Computed values

- chalcopyrite CuAlS2 (I-42d), (110) surface: r2SCAN (remark: on (110), next to Al and S) barrier to splitting adsorbed H2 in r2SCAN 0.89 eV, barrier to splitting gaseous H2 in r2SCAN 0.816 eV, energy of H2's fragments side by side in r2SCAN -0.14 eV, transition-state energy for splitting H2 in r2SCAN 0.82 eV
- copper(II) aluminate spinel, (100) surface: r2SCAN (remark: on (100), nearest to Cu and O) barrier to splitting adsorbed H2 in r2SCAN 0.65 eV, barrier to splitting gaseous H2 in r2SCAN 0.57 eV, transition-state energy for splitting H2 in r2SCAN 0.57 eV